Computed values

A neutral vacant copper site in Cu6BiO8 (Fm-3m) (30-atom supercell, elemental reference states) was studied in HSE06 hybrid DFT (remark: doubtful: it includes the strain energy of another functional's geometry), where its formation energy equals 1.15 eV. A neutral vacant tellurium site (6-fold site) in a sheet of ordered BiSbS1.5Te1.5 (20-atom supercell, elemental reference states) was studied in r2SCAN meta-GGA, where its formation energy equals 1.36 eV. A two-dimensional (2D) nanosheet of NbSe2Cl2 (P-1) (2 monolayers) was studied in DFT-LDA, where its computed band gap equals 1.07 eV. Within DFT (PBEsol), BaYNO (Pca21) is found to have a lowest optical phonon at the zone centre (negative if imaginary) of 41.02 cm⁻¹. The (100) surface plane of PtNi2Cu5 (I4/mmm) (5.4 Å thick) was studied in HSE06 hybrid DFT, where its density of states within about 0.2 eV of the Fermi level equals 0.216 states/eV per atom, its spin polarisation near the Fermi level equals 18.51 % and its largest spin moment on one atom equals 0.955 μB. A neutral Cu interstitial in H2CuFe2As2O10 (P-1) (34-atom cell, from the pure elements) was studied in vdW-DF-cx (remark: not the ground state; doubtful: it includes the strain energy of another functional's geometry), where its formation energy equals 0.11 eV. ordered PtS0.75Se0.75Te0.5 (Cm) was studied in PET-OMAD-S (machine-learned potential) (remark: doubtful: it includes the strain energy of another functional's geometry), where its formation energy equals -0.37 eV per atom. The (10-10) surface of YAuSi (P-62m) (12.0 Å film) was studied in r2SCAN meta-GGA, where its surface energy equals 1.59 J/m². Gold at the ruthenium position in RuRhPt2Al4 (P4mm) (1 of 4 replaced) was studied in BLYP (remark: doubtful: it includes the strain energy of another functional's geometry), where its substitution energy equals 1.47 eV. Within HSE03, the (110) surface plane of Ca2PtAu (P4/mmm) (5.0 Å thick) is found to have a computed band gap of 0.00 eV. Within HISS, CrAl (Imma) is found to have a density of states within about 0.4 eV of the Fermi level of 0.633 states/eV per atom. Within DFT (PBEsol), the (100) surface plane of Hg2ZnTe3 (I-4m2) (6.7 Å thick) is found to have a surface energy of 0.24 J/m². The (11-20) surface of Ga4BP4Sb (R3m) (7.6 Å film) was studied in r²SCAN+D4, where its electron affinity equals 4.34 eV. Within r2SCAN meta-GGA, chlorine at the sulfur position (site 1 of 3) in PdNb2S6 (C2/m) (1 of 18 replaced) (remark: doubtful: it includes the strain energy of another functional's geometry) is found to have a substitution energy of -0.37 eV. Within MGGAC, vanadium at the germanium position in GeAs2Te4 (R-3m) (1 of 4 replaced) is found to have a net spin moment of the cell of 3 μB and a largest spin moment on one atom of 2.563 μB. Within DFT (PBEsol), Nb3CN2 (P21) (remark: doubtful: it relaxed to a cell whose proportions differ from the given one's by over 8%) is found to have a density of states within about 0.4 eV of the Fermi level of 0.343 states/eV per atom, a shear modulus (Hill average) of 190.6 GPa, a Young's modulus (Hill average) of 479.9 GPa, a Poisson's ratio (Hill average) of 0.259, a longitudinal speed of sound in a polycrystal of 8.386 km/s and a transverse speed of sound in a polycrystal of 4.785 km/s. A neutral Mo vacancy in Hf2Mo3Si (P63/mmc) (36-atom cell) was studied in DFT (PBEsol), where its density of states within about 0.4 eV of the Fermi level equals 0.751 states/eV per atom. Sc4HfN5 (Immm) was studied in PET-OMAD-S (machine-learned potential), where its volume equals 11.1 Å³ per atom. Pb3TeO4I2 (Amm2) was studied in DFT-LDA (remark: doubtful: it includes the strain energy of another functional's geometry), where its formation energy equals -1.36 eV per atom. Within HSE06 hybrid DFT, a neutral vacant nitrogen site (site 4 of 8) in HfMo2CrN4 (Pm) (32 atoms per supercell) is found to have a net spin moment of the cell of 0.127 μB and a largest spin moment on one atom of 2.522 μB. Within DFT (PBEsol), ordered Mo0.5W2.5Si (P-4m2) is found to have a longitudinal speed of sound in a polycrystal of 5.673 km/s, a transverse speed of sound in a polycrystal of 3.119 km/s and an elastic Debye temperature of 423.1 K. Within AK13, Y2CoNiO6 (R-3) is found to have a largest spin moment on one atom of 1.483 μB. The (100) surface of K2NaI3 (Immm) (9.5 Å film) was studied in HSE06 hybrid DFT, where its ionization energy equals 6.12 eV. Gallium at the aluminum position (next to 3 Ag, 6 Al and 3 Co) in Co2AgAl2 (R3m) (1 of 14 replaced) was studied in PBEsol+DMFT, where its largest lasting moment of a d shell in the paramagnet equals 0.691 μB and its largest instantaneous moment of a d shell equals 1.554 μB.